Computed values

Calculations on Ge2O3F2(01-1) (space group P-1) (F (out of OF2) termination above a half-occupied layer of Ge, OF (out of OF2) and O, from the bulk band edges) with DFT (r2SCAN) yield an EA of 5.88 eV.

With hybrid DFT (HSE06), we obtain for the (110) surface of TaNiGa (space group F-43m) (ending in half a plane of TaNiGa over TaNiGa, from the bulk band edges) an EA of 4.09 eV.

With DFT (r2SCAN), we obtain for thallium(I) arsenate(10-10) (space group P63) (Tl termination above O and Tl, from the bulk band edges) an EA of 2.65 eV.

With DFT (r2SCAN), we obtain for triclinic tungsten(VI) oxide(100) (a half-occupied layer of O termination above O and W, from the bulk band edges) an EA of 6.04 eV. When WO3 (P21/c) is measured, the electron affinity is 6.4 eV.

Calculations on lithium perrhenate(01-1) (space group P-1) (O termination above 2 O, from the bulk band edges) with DFT (r2SCAN) yield an EA of 3.57 eV.

Calculations on La3SbO7(110) (space group Cmcm) (a half-occupied layer of O termination above O, from the bulk band edges) with hybrid DFT (HSE06) yield an EA of 1.72 eV.

With hybrid DFT (HSE06), we obtain for the (10-1) surface of Sr2CaMoO6 (space group P21/c) (ending in O over O and O, from the bulk band edges) an EA of 3.27 eV.

Calculations on the (110) surface plane of silver cadmium gallium sulfide AgCd2GaS4 (space group I-42m) (S termination above 2 Cd, from the bulk band edges) with hybrid DFT (HSE06) yield an EA of 4.46 eV.

With hybrid DFT (HSE06), we obtain for the (01-12) surface of V2Fe3Ge2 (space group R3m) (ending in half a plane of Fe over 2 V, from the bulk band edges) an EA of 3.23 eV.

With DFT (r2SCAN), we obtain for the (101) surface plane of strontium palladium oxide Sr2PdO3 (space group Immm) (Sr termination above O, from the bulk band edges) an EA of 1.72 eV.

Calculations on the (130) surface plane of barium yttrium copper sulfide BaYCuS3 (space group Cmcm) (Cu termination above Ba, from the bulk band edges) with DFT (r2SCAN) yield an EA of 2.61 eV.

Calculations on the (021) surface plane of thallium copper hafnium sulfide TlCuHfS3 (space group Cmcm) (S termination above Hf, from the bulk band edges) with hybrid DFT (HSE06) yield an EA of 4.11 eV.

Calculations on the (20-1) surface plane of manganese vanadium selenide MnV2Se4 (space group C2/m) (Se termination above VSe, from the bulk band edges) with hybrid DFT (HSE06) yield an EA of 4.52 eV.

Calculations on quadruple perovskite LaCu3Fe4O12(100) (a half-occupied layer of Fe termination above 2 O, from the bulk band edges) with r2SCAN+U yield an EA of 5.48 eV.

Calculations on the (101) surface plane of sellaite (magnesium fluoride) (F termination above Mg, from the bulk band edges) with hybrid DFT (HSE06) yield an EA of 1.05 eV.

Calculations on the (100) surface of SrAl4O7 (space group Pmn21) (ending in SrO over Al, from the bulk band edges) with hybrid DFT (HSE06) yield an EA of 1.60 eV.